Computed values

* the reaction Ru(C6H6)(chd)(g) + AlH3(N(CH3)3)(g) → RuAl(s) + C6H6(g) + 3/4 N(CH3)3(g) + 13/4 C2H4(g) + 1/4 HCN(g), chd: 1,3-cyclohexadiene: ωB97M(2) with measured sublimation enthalpies and rev-vdW-DF2's formation energy of the solid (remark: the same calculation in ωB97M-V missed its lab check) reaction enthalpy ΔH at T = 298 K -0.19 eV
* hexagonal La2O3 (P-3m1), Al on La's site next to Zr on La's site, charge 0, spin 1/2, about Cs symmetry, nucleus: La with 7 O at 2.39 to 2.74 Å, 3.54 Å from the atom with the most spin, mean of 2 alike: PBEsol on HSE06 geometries (remark: hardly checked against measurements for such a metal; this charge is never the stable one; the isotropic part lacks core polarization) ¹³⁹La isotropic hyperfine coupling constant 5.56 MHz, axial component T of the ¹³⁹La A-tensor (A∥ = a_iso + 2T) 4.32 MHz
* β-Si3N4(0001) with 6.0 OH and 6.0 NH per nm², etch step (*N)2Si(OH)2 + H2O(g) + H2O(g) → (*N)Si(OH)3 + *NH + H2O(g) (H2O breaking the Si-N back bond, with a second H2O as the proton's relay; once the site has reacted with 1 H2O; the site also has a dative bond to *NH2), 1.50 nm² cell: r2SCAN+rVV10 (remark: includes the relief of any strain from the step before; one edge is a state of the slab's back; the surface is metastable, as it has a lower form) highest occupied energy level of the slab relative to vacuum after the reaction step and removal of any gaseous product -6.39 eV, vacuum-referenced energy of the slab's lowest unoccupied state after reaction and desorption of any volatile product -1.79 eV
* clean GaAs(110), N atom (bonded to 2 C and Ta, and to Ga of the surface) of intact adsorbed Ta(NMe2)5, at a coverage of 0.74/nm²: HSE06 ΔSCF on r2SCAN+rVV10 geometries (remark: its lab check passed, but had no case like this) N 1s core ionization energy (relative to the vacuum level of the surface with no adsorbate, calibrated using one experimental peak) 403.19 eV
* rutile MgF2 (P42/mnm), interstitial W: r2SCAN d_min(W–F), q = +5 1.89 Å, d_min(W–F), q = +4 1.97 Å, d_min(W–F), q = +3 2.02 Å, d_min(W–F), q = +2 2.08 Å, d_min(W–F), q = +1 2.14 Å, d_min(W–F), q = 0 2.13 Å
* MgAl2O4 (amorphous), one H2O molecule: r2SCAN on r2SCAN+rVV10 geometries (remark: not checked against measurements; a learned potential made the glass; for the intact gas, which may also react with the glass; may be too low, as a cell with no path isn't counted; in some cells the gas reacts beyond the saddle) median permeation activation energy EP (2 cells, maximum along the most favorable pathway through the glass, measured from the free gas) 2.40 eV, diffusion energy barrier ΔE_diff (top of the easiest pathway through the glass, with the lowest-energy site as zero), median value for 2 cells 2.55 eV
* bare (0001) surface of α-Al2O3, band of the Si-O stretch of O bonded to three Al and Si (mixed with the symmetric Al-O stretch of O bonded to three Al and Si; one mode per cell) at the reacting site after the step SiMe3(NMe2) → SiMe3* + NMe2*, 1.4 nm² per periodic cell: PBEsol (remark: not checked against measurements; other bonds also changed, which the equation doesn't show; the product may have lower forms; less sure, as it couples to atoms that were held) infrared intensity I⊥ (per cell, field perpendicular to the surface plane) 130 km/mol
* low quartz (O2Si), O_i-P_Si pair, net magnetization 0 μB (q = +1), 1 μB (q = 0), metastable geometry for q = 0: HISS + one-dimensional multiphonon theory with HSE06 coupling (remark: a lower electronic state was found; one vibration describes it poorly; such values missed their lab check badly, and real capture can be far faster) hole capture cross-section σp at 300 K via direct multiphonon emission, defect charge q = 0 before capture 6.9e-17 cm²
* amorphous In-Zn-O with In:Zn = 1:2, O atom (bonded to 1 In and 3 Zn; 2.64 Å from the defect) at two interstitial H from a split H2 (charge 0; as one H on metal and a hydroxyl; the metals nearest to either H are Zn at 1.6 Å, Zn at 2.4 Å, Zn at 2.4 Å, Zn at 2.5 Å and In at 2.6 Å): HSE06 on r2SCAN geometries (remark: such values missed their lab check; a learned potential made the glass) ¹⁷O quadrupole coupling constant (C_Q) -2.26 MHz
* Al3Ru2 (I4/mmm, No. 139), Li solute, rich limits from the elemental reference phases or the onset of spontaneous vacancy formation, neglecting secondary compound phases: RPBE on r2SCAN geometries (remark: the same calculation in r2SCAN missed its lab check; this route is in doubt) equilibrium activation energy Q for diffusion via Ru vacancies in the Ru-rich limit, measured from its lowest-energy site 6.10 eV, Ru-rich equilibrium activation enthalpy of diffusion via V_Al, with its most stable site as the zero of energy 2.63 eV, Al-rich equilibrium activation enthalpy of diffusion via V_Ru, with its most stable site as the zero of energy 3.31 eV, equilibrium activation energy Q for diffusion via Al vacancies in the Al-rich limit, measured from its lowest-energy site 5.44 eV
* amorphous Y2O3 with one added Ir atom, in the +2 charge state, mean over the most stable site of each cell: r2SCAN (remark: this method missed its lab check; a learned potential made the glass) dNN of Ir 1.95 Å
* amorphous Ga-Zn-O with Ga:Zn = 2:1, Ga atom (bonded to 4 O; 3.27 Å from the defect) at an O vacancy (charge +2; the missing O was bonded to 3 Ga; nearest metals Ga at 2.5 Å, Ga at 3.3 Å, Zn at 3.3 Å, Zn at 3.4 Å and Ga at 3.5 Å): r2SCAN (remark: such values missed their lab check; a learned potential made the glass; includes a lasting rearrangement of the glass) ⁷¹Ga quadrupolar coupling constant C_Q -19.8 MHz, ηQ 0.88
* MoSi2 (I4/mmm, No. 139), point defect Ca_Mo, rich limits from the elemental reference phases or the onset of spontaneous vacancy formation, neglecting secondary compound phases: optB86b-vdW on r2SCAN geometries (remark: not checked against measurements; may not be converged with the cell's size) dissolution energy of Ca from bulk Ca (Mo-rich) 4.04 eV, dissolution energy of Ca from bulk Ca (Si-rich) 2.66 eV
* free-standing HfO2 slab (parent phase: polar orthorhombic Pca21, orientation: (111), cation layers: 6), polar axis c, with 1 × (OH⁻ added on the positive face and H⁺ added on the negative face), doped with 1 Ti for Hf per 45 Å² cell, dopants in the outermost cation layer at the polarization's negative face: one-shot HSE06 on r2SCAN+rVV10 orbitals and geometries (remark: the same calculation in r2SCAN+rVV10 missed its lab check) titanium segregation energy E_seg (zero at mid-film, negative = more stable) -0.284 eV per Ti
* c-Si, Ni_i-Zn_Si pair, charge 0, spin 1, about C3v symmetry, nucleus: Si with 4 Si at 2.34 to 2.36 Å, 4.92 Å from the atom with the most spin, mean of 3 alike: DD-PBE0 on HSE06 geometries (remark: the ground state is unsure; the isotropic part lacks core polarization) ²⁹Si a_iso -8.13 MHz, ²⁹Si dipolar hyperfine coupling T (A∥ = a_iso + 2T) -1.98 MHz
* gaseous Ga(Me-amd), name: (N,N'-dimethylacetamidinato)gallium: binary-encounter-Bethe (BEB) theory on G0W0 levels//ωB97X-D3(BJ) (remark: not checked against measurements) electron impact energy at maximum σ_ion 73 eV
* Te-substituted AlP (F-43m, 3.12% Te occupancy on the P site, 7.6×10²⁰ cm⁻³), periodic dopants in the neutral charge state, lattice vectors of the r2SCAN-relaxed undoped host, spin-orbit effects omitted: LAK on r2SCAN geometries (remark: not checked against measurements) doped-to-undoped band velocity ratio at the Fermi surface, corrected for supercell band folding 1.02, spectral weight of the unfolded band at the Fermi surface 89 %, Te band character at EF 3.1 %, wavefunction weight of the undoped band on the replaced atom at kF 1.4 %
* outward diffusion of F at the Si-terminated IrSi(011) surface, axes b < a < c, 1.3 F atoms/nm², from its most stable site up to 2.15 Å deep to that on the surface: rev-vdW-DF2 (remark: not checked against measurements; a host atom moved far off its site; the saddle leads to a state with a displaced host atom) overall energy barrier without zero-point correction 1.47 eV, zero-point energy correction to the barrier -0.01 eV, ν0(300 °C) 3.6e+12 s⁻¹
* In-Ga-Zn oxide (amorphous, 5:1:6 metal atomic ratio), In atom (bonded to 5 O; 2.95 Å from the defect) at interstitial H (charge +1; as a hydroxyl; nearest metals Zn at 2.4 Å, Ga at 2.5 Å, In at 2.7 Å, In at 2.7 Å and In at 3.0 Å): LAK on r2SCAN geometries (remark: such values missed their lab check, which had only other elements; a learned potential made the glass; includes a lasting rearrangement of the glass) QCC C_Q for In-115 260 MHz
* gaseous MoCl4(OEt), name: tetrachloro(ethoxo)molybdenum: binary-encounter-Bethe (BEB) theory on G0W0 levels//ωB97X-D3(BJ) (remark: not checked against measurements) total cross section for ionization by electron impact at 70 eV 26.1 Å², total cross section for ionization by electron impact at 100 eV 25.2 Å², total cross section for ionization by electron impact at 200 eV 19.8 Å², total cross section for ionization by electron impact at 500 eV 11.5 Å², total cross section for ionization by electron impact at 1000 eV 6.96 Å²
* Ni(cyclo[CCHCHCHCH])(NO) adsorbed on Ni-terminated δ-Ni2Si(100) (axes b < a < c) precovered with 15.3 Si per nm², slab cell with a surface area of 1.05 nm²: rev-vdW-DF2 (remark: the surface itself rearranges; an adsorbed state may be short-lived) adsorbate net charge from Bader charge analysis -2.80 e, adsorbate-induced work function change -0.43 eV, upper end of the adsorbate's harmonic vibrational spectrum 3151 1/cm
* amorphous InGaZnO4 quenched at 3 K/ps, O atom (neighbours Ga at 1.87 Å (which has 4 O), Ga at 1.88 Å (4 O), In at 2.21 Å (5 O)), undefected host, quenched structure no. 6: LAK ΔSCF on r2SCAN geometries (remark: not checked against measurements; a learned potential made the glass) O 1s core-level binding energy shift relative to the O average in the defect-free film 0.11 eV
* amorphous Ga-Zn-O with Ga:Zn = 1:1, Zn atom (neighbours O at 1.93, 1.98, 2.23 and 2.36 Å; H at 1.69 Å; nearest metal Zn at 2.74 Å; 1.69 Å from the defect) at interstitial H (charge -1; as H on metal; nearest metals Zn at 1.7 Å, Zn at 1.7 Å, Zn at 2.8 Å, Zn at 3.1 Å and Ga at 3.2 Å): r2SCAN (remark: such values missed their lab check; a learned potential made the glass; usually not the lowest form at this charge) ⁶⁷Zn quadrupole coupling constant (C_Q) 22.4 MHz, ηQ 0.58
* amorphous In-Ga-Zn oxide (In:Ga:Zn = 1:4:1), nearest metal to an H on metal at interstitial H (charge -1): r2SCAN (remark: such values missed their lab check; a learned potential made the glass; some sites include a lasting rearrangement of the glass; most sites probably have a lower form) largest magnitude of the ⁷¹Ga quadrupole coupling constant C_Q over 21 sites where the metal is Ga 31.6 MHz, ⁷¹Ga NMR C_Q magnitude spread (1σ, 21 sites where that atom is Ga) 6.3 MHz, mean magnitude of the ⁷¹Ga quadrupole coupling constant C_Q over the 7 sites bonded to 3 O and 1 H 17.7 MHz, mean magnitude of the ⁷¹Ga quadrupole coupling constant C_Q over the 10 sites bonded to 4 O and 1 H 20.6 MHz, mean magnitude of the ⁷¹Ga quadrupole coupling constant C_Q over the 4 sites bonded to 5 O and 1 H 18.5 MHz